Calculated properties

HSE gives La_Zr–C_O in ordered Hf0.5Zr0.5O2 (space group Pc, No. 7) (polar orthorhombic phase, Hf and Zr in alternate (001) planes, charge 0, spin 1/2, on the O site with 1 Hf and 2 Zr at a mean 2.11 Å, about C1 symmetry, nucleus: Zr with 7 O at 2.00 to 2.45 Å and 1 C at 2.18 Å, 2.18 Å from the atom with the most spin) (remark: the isotropic part lacks core polarization) a ⁹¹Zr dipolar hyperfine term T (A∥ = a_iso + 2T) of -4.19 MHz.
B2GP-PLYP-D3(BJ)//ωB97X-D3(BJ) gives the gas-phase dissociative electron attachment e⁻ + MnCp(CO)2(OH2) → MnCp(CO)2⁻ + H2O (remark: not checked against measurements; the double hybrid and the other functionals disagree; spin-contaminated) a 0 K thermochemical threshold energy of 0.27 eV.
HSE06-D3(BJ)//r2SCAN+rVV10 gives the etch step (*Si)2SiCl2 + HCl(g) → (*Si)SiCl3 + *SiH (HCl breaking the Si-Si back bond; once the site has reacted with 1 Cl2) on (2×1)-reconstructed Si0.5Ge0.5(100) surface with each dimer atom terminated by one chlorine atom (target Si starting with two Si–Cl bonds (2.04, 2.06 Å) and two Si–Si bonds (2.33, 2.33 Å), 2.33 Å bond severed, in-plane cell area 1.22 nm²) (remark: r2SCAN+rVV10 missed its lab check on barriers; includes the strain of a crowded layer; one random arrangement of the alloy) a forward barrier from the adsorbed state of 1.88 eV, a transition-state energy relative to the separated reactants of 1.70 eV, a reverse barrier height of 2.41 eV and an overall activation barrier ΔE‡ (largest uphill difference between any state and a subsequent one) of 1.88 eV.
r²SCAN predicts that an O atom (bonded to 2 In and 1 Ga; to 3 In and 1 Ga without the defect; 2.56 Å from the defect) at an O vacancy (charge +2; the missing O was bonded to 3 In and 1 Ga; nearest metals Ga at 2.2 Å, In at 2.3 Å, In at 2.8 Å and Ga at 3.9 Å) in In-Ga-Zn oxide (amorphous, 10:1:1 metal atomic ratio) (remark: not checked against measurements; a learned potential made the glass; includes a lasting rearrangement of the glass; without the cell's charged background, about 0.2 eV higher per unit of positive charge; with the core hole its sign may differ) has an initial-state O 1s core-level binding energy shift relative to the O average in the defect-free film of 0.05 eV and an initial-state contribution to the O 1s binding energy shift, referenced to the same atom with no defect present of -0.04 eV.
RPBE//rev-vdW-DF2 predicts that the reaction Ru(C6H6)(chd)* → Ru(cyclo[CH2CHCHCHCHCH])(C6H6)* + H* on Ru(0001) precovered with 7.5 CO per nm² (1.59 nm² cell, chd: 1,3-cyclohexadiene) (remark: any barrier to entering the layer is left out) has an Ea,app (from the gas-phase reactant) of 1.35 eV.
r2SCAN+rVV10 gives a hexagonal wurtzite Al0.67Sc0.33N(0001) slab between the Ir-terminated (001) surfaces of two IrAl electrodes shorted together (8 cation planes thick, ordered alloy with zigzag chains of the rarer cation, CsCl-type IrAl strained to fit the film, abrupt single-domain model, polarized from bottom to top, with one N moved from the film's outermost layer into the electrode at the top interface, one per 83 Å², neutral cell, planes counted from the interface that the polarization points away from) (remark: not checked against measurements; the electrode is strained by up to 5.7%) a mean net Bader charge on the cations of cation layer 1 of 2.21 e, a mean net Bader charge on the cations of cation layer 2 of 2.23 e, a mean net Bader charge on the cations of cation layer 3 of 2.23 e, a mean net Bader charge on the cations of cation layer 4 of 2.23 e, a mean net Bader charge on the cations of cation layer 5 of 2.23 e and a mean net Bader charge on the cations of cation layer 6 of 2.22 e.
r2SCAN-D4//ωB97X-D3(BJ) gives an intermediate of the gas-phase oxidative addition Ru(acac)2(CO) + N2H4 → Ru(acac)2(NH2)2(CO) (singlet, with both the old and the new bonds; acac: acetylacetonate) (remark: not checked against measurements) a ΔH(298 K) relative to separated reactants of -36.8 kJ mol⁻¹.
HSE gives P_Si–Mg_Si in beta-Si3N4 (most stable geometry for each charge state) (remark: not checked against measurements) a shift of the defect formation energy on -1.5% hydrostatic volume change, q = -1, Fermi level pinned at the valence band maximum of 149 meV, a shift of the defect formation energy on +1.5% hydrostatic volume change, q = -1, Fermi level pinned at the valence band maximum of -152 meV, a strain-induced shift in formation energy under -2% in-plane biaxial strain on (001), q = -1, EF = E_VBM of 180 meV, a strain-induced shift in formation energy under +2% in-plane biaxial strain on (001), q = -1, EF = E_VBM of -250 meV, a formation energy at -1% strain under [100] uniaxial stress relative to the unstrained crystal, charge state -1, energetically most favourable orientation, Fermi level at the valence band maximum of 4 meV and a formation energy at +1% strain under [100] uniaxial stress relative to the unstrained crystal, charge state -1, energetically most favourable orientation, Fermi level at the valence band maximum of -60 meV.
RPBE//r2SCAN+rVV10 gives the removal of one surface atom as ZrO2(g) on O-adsorbed ZrN(100) (θ = 7.2 O/nm², initially adsorbate-free surface) (surface unit cell of 0.84 nm²) (remark: not checked against measurements; a rebuilt layer, which a real surface needn't reach; an upper bound; the slab may be too thin) a removal energy at the easiest site found, with any ligands taken from the surface of 6.69 eV.
rev-vdW-DF2 gives SiH3CH3* on Si-terminated NbSi2(10-12) precovered by N(CH3)2* at 3.9 nm⁻² (1.53 nm² surface supercell) (remark: an adsorbed state may be short-lived) an adsorbate C–H bond length of 1.10 Å, an adsorbate C–Si bond length of 1.88 Å and a r_max(Si–H), adsorbate-internal bonds of 1.50 Å.
r²SCAN gives an O atom (bonded to 1 Ga and 3 Zn; 2.79 Å from the defect) at an O vacancy with one H 2.9 Å away (charge -1; as H on metal; the missing O was bonded to 4 Zn; the metals nearest to the vacant site are Zn at 1.1 Å, Zn at 1.6 Å, Zn at 2.2 Å, Zn at 3.2 Å and Zn at 3.3 Å) in In-Ga-Zn oxide (amorphous, 1:1:4 metal atomic ratio) (remark: not checked against measurements; a learned potential made the glass; metals trap two of the electrons, and in HSE06 such forms are almost never as stable as charge +1; includes a lasting rearrangement of the glass; without the cell's charged background, about 0.2 eV higher per unit of positive charge; with the core hole its sign may differ) an initial-state O 1s core-level binding energy shift relative to the O average in the defect-free film of 0.31 eV and an initial-state contribution to the O 1s binding energy shift, referenced to the same atom with no defect present of 0.33 eV.
r2SCAN on PBEsol geometries predicts that randomly placed Hf atoms on Si sites in NiSi (space group Pnma) (12.0 per 100 lattice sites, or 24% of the Si sites) (remark: the lattice partly rebuilt itself on relaxing; a cell changed shape, which a film might not allow; not fully relaxed) has an estimated relative weight of Ni states in the Fermi-level PDOS of 73 %, an estimated relative weight of Si states in the Fermi-level PDOS of 10 % and an estimated relative weight of Hf states in the Fermi-level PDOS of 17 %.
optB88-vdW//rev-vdW-DF2 predicts that the surface step Ni(CH2CHCH2)* → Ni(CH2CCH2)* + H* on the Ni termination of δ-Ni2Si(100) (cell axes b < a < c) covered beforehand with 8.6 SiCl per nm² (1.05 nm² surface supercell) (remark: the same calculation in rev-vdW-DF2 missed its lab check on clean surfaces' barriers; an adsorbed state may be short-lived; the layer has a lower arrangement that the search missed; counts from the reactant's rearranged layer; the top may be too high, as its layer is in a higher form than the reactant's; a lower path may have been missed; no saddle, and the path may rise further) has a ΔE from the separately adsorbed products to the top of the proposed path of 1.91 eV.
HSE06 on r2SCAN geometries gives a Ga atom (bonded to 5 O; 3.04 Å from the defect) at interstitial H (charge +1; as a hydroxyl; nearest metals Ga at 2.4 Å, In at 2.6 Å, In at 2.6 Å, In at 2.7 Å and In at 2.9 Å) in amorphous In-Ga oxide (In:Ga = 1:1) (remark: such values missed their lab check; a learned potential made the glass) a ⁷¹Ga C_Q of -15.6 MHz.
HSE predicts that O vacancy with 2 added F atoms near the amorphous Al2O3/amorphous InGaZn4O7 interface (1.0 Å from interface 1 on the amorphous InGaZn4O7 side) (remark: one site in one model; a lower structure may be missing; not checked against measurements) has a BE (positive if bound) vs. 2 separate interstitial F 7.0 Å into a-InGaZn4O7, EF set at the a-InGaZn4O7 VBM of 0.76 eV and a F binding energy, positive when bound, referenced to 2 separate F_i 7.0 Å into a-InGaZn4O7, EF at mid-gap of a-InGaZn4O7 of 0.76 eV.
HSE06-D3(BJ)//r2SCAN+rVV10 gives the reaction O-AlEt2* + OH → O-AlEt(CH2CH2)* + H2O (hydrogen abstraction by a radical; following O-H* + AlEt3 → O-AlEt2* + C2H6; the grafted Al is bonded to one O and one OH of the surface) on hydroxylated α-cristobalite SiO2(101) (single silanols, 4.9 OH/nm²) (1.63 nm² surface cell) (remark: not checked against measurements; no saddle was found) an overall energy barrier including desorption (largest rise from any state to a subsequent one) of 0.44 eV.